compound, space group, expt., method, remark, formation enthalpy [eV/atom]
RhAl3, Pm-3n, -, HSE06, doubtful: it includes the strain energy of another functional's geometry, -0.74
Ag2CaSnCl6, R3, -, r2SCAN+SOC, -, -1.39
PbCdSnS3, P3m1, -, HSE06, -, -0.51
TiNbMoIr, F-43m, -, SCAN, -, -0.65
Zr2ScPt3Pd3In3, Imm2, -, MACE-MPA-0 (machine-learned potential), -, -0.83
Mg3Zn3SnO8, C2/m, -, HSE06, -, -2.01
In2Au4AsBi, I4/mmm, -, r2SCAN, -, -0.04
AgAuCuTaTe4, P222, -, PET-MAD-S 1.6 (machine-learned potential), -, -0.29
MoPtNi2, I-4m2, -, AM05, -, -0.21
CaRu2GeAs, I4mm, -, r2SCAN, -, -0.67
Pt4Cd, R-3m, -, PBEsol, -, -0.06
MgZn4Se4Te, Cm, -, r2SCAN+D3(BJ)-ATM, doubtful: it includes the strain energy of another functional's geometry, -0.89
Mg3La3Sc3CdIn2, Imm2, -, r2SCAN, -, -0.31
TlCdFCl2, P2_1/m, -, LDA, doubtful: it includes the strain energy of another functional's geometry, -1.45
Y2ZnFe3, R-3m, -, r2SCAN, doubtful, 0.00
Ba2GaNbO6, Fm-3m, -, r2SCAN, -, -2.94
Li3VTe4, P-43m, -, rev-vdW-DF2, -, -0.65
MgZnSi2P4, I-4, -, WC, -, -0.36
ScSi2, Cmcm, -, rev-vdW-DF2, -, -0.53
wurtzite GaN, P63mc, formation enthalpy = -37.7 kcal/mol (N2 equilibrium pressure), PBEsol, -, -0.59
Cd3Zn4S7, R3m, -, mBEEF, doubtful: it includes the strain energy of another functional's geometry, -0.80
CsH2As, C2, -, r2SCAN+D4, -, -0.34
Cd3Hg3Se2S4, Cm, -, rev-vdW-DF2, doubtful: it includes the strain energy of another functional's geometry, -0.42
Ba2SrLu4O9, R3, -, PBEsol+D3(BJ), -, -3.50
Al5N2Sb3, Imm2, -, PBEsol, -, -0.32
MoRuRhPt, Pmmm, -, PET-OMat-S (machine-learned potential), -, -0.18
Nb2RuNiSn2, I-42d, -, LDA, doubtful: it includes the strain energy of another functional's geometry, -0.30
AgRhS2, P-3m1, -, PBEsol, -, -0.32
Sc3Rh2Pt, P4/mmm, -, PET-MAD-S 1.6 (machine-learned potential), -, -1.18
HfNbRu2N4, P3m1, -, r2SCAN+rVV10, -, -0.51
Mg2SrWO6, C2/m, -, rev-vdW-DF2, doubtful: it includes the strain energy of another functional's geometry, -2.70
TiCo5, Cmmm, -, PBEsol, -, -0.17